Simulation summary

Si$_2$(CN$_2$)N$_2$ in Aea2, No. 41, S incorporated on the N sublattice (SN), site 8b at 0.03 0.09 0.06, in equilibrium with the phases into which the crystal would decompose by r2SCAN with HSE06 band edges -> E$_{form}$ (E$_F$ at midgap) 2.45 eV
FeSi-type RuGe, vacancy on the Ge sublattice (VGe) by r2SCAN with HSE06 band edges -> E$_{ZPL}$ (electron capture, initial charge 0) 0.36 eV, reorganization energy for electron capture by the q = 0 defect 0.03 eV, free-to-bound emission peak (radiative electron capture, initial q = 0) 0.34 eV, free-to-bound emission linewidth at 300 K (electron capture in charge state 0) 0.09 eV
clinoenstatite-type magnesium metagermanate, O self-interstitial ($\mathrm{O_{i}}$), in the growth that favours it most by r2SCAN with HSE06 band edges (remark: further charges may be stable) -> E$_{form}$ (E$_F$ at midgap) 3.65 eV
Al2CS in P-4m2, Al vacancy by r2SCAN with HSE06 band edges (remark: further charges may be stable) -> N$_{unpaired}$ (q = +3) 0.00, N$_{unpaired}$ (q = +2) 1, N$_{unpaired}$ (q = +1) 0.00, N$_{unpaired}$ (q = -1) 2
hafnium dioxide, Au hopping between interstitial positions, polar orthorhombic, +3 charge state by CCSD(T) embedded in RPA+ (remark: In earlier runs, with structures that HSE06 relaxed itself, its barrier was 2.27 eV, so r2SCAN's may not suit this or the later methods; this method missed its lab check) -> diffusion barrier along [0 0 1] 2.05 eV
Mg3Al2Si3O12 in Ia-3d, Be on Al's site, in the growth that favours it most by r2SCAN with HSE06 band edges (remark: further charges may be stable) -> E$_{form}$ (E$_F$ at midgap) 1.54 eV
titanium monophosphide in P6$_3$/mmc, No. 194, phosphorus–titanium anti-site defect pair, charge: 0 by r2SCAN -> total energy change on exchanging the positions of two nearby atoms 6.60 eV
orthorhombic calcium metagermanate perovskite(010) surface, top layer CaO, then O, from the bulk band edges by r2SCAN -> valence band maximum below the vacuum level 4.41 eV
SrAg$_2$BiF$_8$(12$\bar{2}$) surface in P$\bar{1}$, No. 2, top layer SrAg$_2$BiF$_8$, then SrAg$_2$BiF$_8$ by r2SCAN -> shift of the outer Sr atoms toward the vacuum, relative to the slab midplane -0.14 Å, shift of the outer Bi atoms toward the vacuum, relative to the slab midplane -0.11 Å
AgMnSnS4 in Imma, No. 74, (011) slab, terminated by Sn over Ag by r2SCAN -> work function Φ 4.43 eV
4H-silicon carbide in P6$_3$mc, No. 186, complex formed by vanadium incorporated on the Si sublattice and an interstitial H atom by r2SCAN -> double donor level (2+/+) above E$_v$ 0.55 eV, donor level (+/0) above E$_v$ 1.05 eV, acceptor level (0/−) above E$_v$ 1.75 eV, double acceptor level (−/2−) above E$_v$ 2.26 eV
dmitryivanovite (monocalcium aluminate), Al self-interstitial ($\mathrm{Al_{i}}$) by r2SCAN with HSE06 band edges (remark: further charges may be stable) -> transition level (3+/+) above E$_v$ 4.65 eV, transition level (3+/+) below E$_c$ 1.61 eV
SrSi6N8 in Imm2, Si vacancy, site 4d at 0 0.37 0.49 by r2SCAN with HSE06 band edges -> donor level (+/0) above E$_v$ 0.75 eV, donor level (+/0) below E$_c$ 3.71 eV, acceptor level (0/−) above E$_v$ 1.26 eV, acceptor level (0/−) below E$_c$ 3.20 eV, double acceptor level (−/2−) above E$_v$ 1.80 eV, double acceptor level (−/2−) below E$_c$ 2.66 eV
La3Y2ScTe6 in C2/m, (11-2) surface, ending in La3Y2ScTe6 over La3Y2ScTe6 by r2SCAN+rVV10 -> work function Φ 3.16 eV
SrSnV$_2$O$_8$ in C2/c, No. 15, Li incorporated on the Sr sublattice ($\mathrm{Li_{Sr}}$) by r2SCAN with HSE06 band edges (remark: further charges may be stable) -> N$_{unpaired}$ (q = 0) 1, N$_{unpaired}$ (q = -1) 0.00
B$_2$AsP(101) surface in I$\bar{4}$2d, No. 122, top layer a half-occupied layer of B, then As by r2SCAN -> calculated band gap at the surface 0.54 eV